Sr4ZnCdP2As2 (Pm) was studied in MACE-MPA-0 (machine-learned potential), where its bulk modulus B0 equals 34 GPa.
Hf₃AgAu₂Zn₆ (#71) was studied in WC (remark: doubtful: it includes the strain energy of another functional's geometry), where its mixing enthalpy with respect to Fm3̄m HfAgZn₂ and Fm3̄m HfAuZn₂ equals -1.065 meV atom⁻¹.
Cd₃AsBr₃ (#6) was studied in GGA-PBEsol, where its electron effective mass m* equals 0.14 m₀.
Within LDA, Ca2LaSe3 (Immm) is found to have a cell volume per atom of 25.4 Å³/atom.
Within HLE17, Fr2MoOI5 (I4mm) (remark: not the ground state; doubtful) is found to have an electron effective mass m* of 2.07 m₀.
Within HSE, Mg₄PtPdGe₂ (#187) is found to have a computed energy band gap of 0.00 eV.
Within PET-OMat-S (machine-learned potential), Ba₂Sr₂Mg₄Si₃Ge (#107) is found to have a cell volume per atom of 27.6 Å³/atom.
Within GGA-PBEsol, Si₁₃C (#119) (remark: without LO-TO splitting) is found to have a top zone-centre optical mode of 542 cm⁻¹.
CdHg₅S₂Se₄ (#1) (under biaxial strain of +0.5% in the (001) plane) was studied in GGA-PBEsol, where its cell volume per atom equals 27.6 Å³/atom.
Within r²SCAN, Pb₃ZnSe₄ (#38) is found to have a formation energy per atom of -0.61 eV per atom.
Within LAK, MgZr₂N (#166) (remark: doubtful: it includes the strain energy of another functional's geometry) is found to have a formation energy per atom of -0.93 eV per atom.
Within r²SCAN, HfTaMn₂ (#123) is found to have a cell parameter a of 3.089 Å, a c-axis length of 6.213 Å, a theoretical density of 13.15 g/cm³, an average nearest-neighbour interatomic distance of 2.659 Å and a mean nearest-neighbour (NN) distance of hafnium for a coordination number of 8 of 2.724 Å.
Within HSE, gamma-CsPbI₃ (#62) (uniaxial strain ε = -1.6% along [100]) is found to have a longest center-to-vertex distance in the Cs coordination polyhedron of 4.342 Å.
Within GGA-PBEsol, K₂Na₂TiTe₄ (#21) is found to have a lowest Γ-point phonon frequency excluding acoustic modes (imaginary reported as negative) of -25.52 cm⁻¹.
CaYZn4 (F-43m) was studied in r²SCAN, where its electron-phonon mass enhancement parameter λ equals 0.390 and its conduction-electron mean free path at 300 K equals 7.001 nm.
Within PET-MAD-S 1.6+D3(BJ) (machine-learned potential), Al₂S₃ (#148) is found to have a lattice thermal conductivity (κxx + κyy + κzz)/3 at 300 K of 7.538 W/(m K), a lattice contribution to the thermal conductivity normal to the c axis at 300 K of 8.314 W/(m K), a c-axis lattice thermal conductivity at 300 K of 5.988 W/(m K) and an isotopically pure lattice thermal conductivity κ_pure at 300 K, averaged over x, y and z of 7.562 W/(m K).